{"formula": "Ca4GeTe5", "sg": "I4", "xc": "v2-sregTM", "harmonic mean of the directional hole effective masses [m_0]": 0.741}
{"formula": "Mg5Se3Te2", "sg": "R3m", "xc": "r2SCAN", "harmonic mean of the directional hole effective masses [m_0]": 0.570}
{"formula": "Ba3GeS5", "sg": "P-43m", "xc": "r2SCAN", "harmonic mean of the directional hole effective masses [m_0]": 1.014, "highest zone-center phonon frequency of the computed cell [1/cm]": 388.5}
{"formula": "PtSe6Br2", "sg": "P-1", "xc": "optB88-vdW", "harmonic mean of the directional hole effective masses [m_0]": 0.781}